Crystal & Symmetry & Method & Result \\
\hline
Bi$_{2}$PtRuZr$_{2}$ & I$\bar{4}$2d & r²SCAN & Bi 6s PDOS per atom integrated over occupied states 1.6; occupied Bi 6s band center relative to the valence band maximum -11.45 eV; Bi 6p PDOS per atom integrated over occupied states 3.5; occupied Bi 6p band center relative to the valence band maximum -3.22 eV \\
Ga$_{3}$Zn$_{5}$La$_{2}$ & Ibam & r²SCAN & Ga 4s PDOS per atom integrated over occupied states 1.4; centre of gravity of the occupied Ga 4s states with respect to the Fermi energy -6.41 eV; Ga 4p PDOS per atom integrated over occupied states 2.9; centre of gravity of the occupied Ga 4p states with respect to the Fermi energy -2.43 eV \\
InPtNi$_{4}$ & F$\bar{4}$3m & r²SCAN & Ni 3d PDOS per atom integrated over occupied states 8.9; centre of gravity of the occupied Ni 3d states with respect to the Fermi energy -1.85 eV; Pt 5d PDOS per atom integrated over occupied states 9.1; centre of gravity of the occupied Pt 5d states with respect to the Fermi energy -3.36 eV; In 5s PDOS per atom integrated over occupied states 1.2; centre of gravity of the occupied In 5s states with respect to the Fermi energy -7.29 eV \\
In$_{2}$Pd$_{3}$Ce & Pnma & r²SCAN & Ce 5d PDOS per atom integrated over occupied states 2.1; centre of gravity of the occupied Ce 5d states with respect to the Fermi energy -2.72 eV; Ce 4f PDOS per atom integrated over occupied states 1.2; centre of gravity of the occupied Ce 4f states with respect to the Fermi energy -0.40 eV; Pd 4d PDOS per atom integrated over occupied states 9.3; centre of gravity of the occupied Pd 4d states with respect to the Fermi energy -3.16 eV \\
CoTe$_{2}$I & P$\bar{1}$ & r²SCAN+rVV10 & Co 3d PDOS per atom integrated over occupied states 8.0; centre of gravity of the occupied Co 3d states with respect to the Fermi energy -1.66 eV; Te 5s PDOS per atom integrated over occupied states 1.9; centre of gravity of the occupied Te 5s states with respect to the Fermi energy -11.53 eV; Te 5p PDOS per atom integrated over occupied states 4.1; centre of gravity of the occupied Te 5p states with respect to the Fermi energy -3.38 eV \\
Pd$_{2}$Ba$_{6}$Ge & Fmmm & r²SCAN+rVV10 & Ge 4p PDOS per atom integrated over occupied states 4.2; centre of gravity of the occupied Ge 4p states with respect to the Fermi energy -1.22 eV \\
LaAlGe & P-6m2 & r²SCAN & Ge 4s PDOS per atom integrated over occupied states 1.2; centre of gravity of the occupied Ge 4s states with respect to the Fermi energy -9.66 eV; Ge 4p PDOS per atom integrated over occupied states 3.0; centre of gravity of the occupied Ge 4p states with respect to the Fermi energy -3.36 eV \\
La7Pd2Zn & P4/mbm & r²SCAN & La 5d PDOS per atom integrated over occupied states 2.3; centre of gravity of the occupied La 5d states with respect to the Fermi energy -1.24 eV; La 4f PDOS per atom integrated over occupied states 0.1; centre of gravity of the occupied La 4f states with respect to the Fermi energy -1.24 eV; Pd 4d PDOS per atom integrated over occupied states 9.2; centre of gravity of the occupied Pd 4d states with respect to the Fermi energy -3.48 eV \\
AlRhLa$_{3}$ & C2/m & r²SCAN & La 5d PDOS per atom integrated over occupied states 2.2; centre of gravity of the occupied La 5d states with respect to the Fermi energy -1.70 eV; La 4f PDOS per atom integrated over occupied states 0.2; centre of gravity of the occupied La 4f states with respect to the Fermi energy -1.54 eV; Rh 4d PDOS per atom integrated over occupied states 8.3; centre of gravity of the occupied Rh 4d states with respect to the Fermi energy -2.75 eV \\
Ti$_{5}$CSb$_{3}$ & P6$_{3}$/mcm & r²SCAN & Ti 3d PDOS per atom integrated over occupied states 3.1; centre of gravity of the occupied Ti 3d states with respect to the Fermi energy -2.20 eV; C 2p PDOS per atom integrated over occupied states 3.3; centre of gravity of the occupied C 2p states with respect to the Fermi energy -3.83 eV; Sb 5s PDOS per atom integrated over occupied states 1.5; centre of gravity of the occupied Sb 5s states with respect to the Fermi energy -10.74 eV \\
ThTe$_{2}$I$_{2}$ & C2/m & r²SCAN+rVV10 & Th 6d PDOS per atom integrated over occupied states 2.5; Th 5f PDOS per atom integrated over occupied states 0.6; occupied Th 5f band center relative to the valence band maximum -1.44 eV; Te 5s PDOS per atom integrated over occupied states 1.8; occupied Te 5s band center relative to the valence band maximum -10.39 eV; Te 5p PDOS per atom integrated over occupied states 4.1 \\
AuRb$_{5}$Br$_{4}$ & I4/mmm & r²SCAN+rVV10 & Rb 4p PDOS per atom integrated over occupied states 6.0; occupied Rb 4p band center relative to the valence band maximum -9.77 eV; Au 5d PDOS per atom integrated over occupied states 10; occupied Au 5d band center relative to the valence band maximum -1.11 eV; Br 4p PDOS per atom integrated over occupied states 5.8; occupied Br 4p band center relative to the valence band maximum -1.45 eV \\
TlKGeTe$_{2}$S & C2/m & r²SCAN+rVV10 & S 3p PDOS per atom integrated over occupied states 4.6; occupied S 3p band center relative to the valence band maximum -3.15 eV \\
Au$_{6}$SrGe$_{2}$ & C2/m & r²SCAN & Au 5d PDOS per atom integrated over occupied states 9.7; centre of gravity of the occupied Au 5d states with respect to the Fermi energy -4.50 eV; Ge 4s PDOS per atom integrated over occupied states 1.6; centre of gravity of the occupied Ge 4s states with respect to the Fermi energy -8.65 eV; Ge 4p PDOS per atom integrated over occupied states 2.9; centre of gravity of the occupied Ge 4p states with respect to the Fermi energy -4.03 eV \\
GaSbO3 & R-3 & r²SCAN+rVV10 & Sb 5p PDOS per atom integrated over occupied states 1.6; occupied Sb 5p band center relative to the valence band maximum -3.29 eV; O 2p PDOS per atom integrated over occupied states 5.0; occupied O 2p band center relative to the valence band maximum -3.01 eV \\
CuCo4InSe8 & F-43m & r²SCAN & Cu 3d PDOS per atom integrated over occupied states 9.7; occupied Cu 3d band center relative to the valence band maximum -2.17 eV; Co 3d PDOS per atom integrated over occupied states 7.7; occupied Co 3d band center relative to the valence band maximum -1.76 eV; In 5s PDOS per atom integrated over occupied states 1.0; occupied In 5s band center relative to the valence band maximum -7.00 eV \\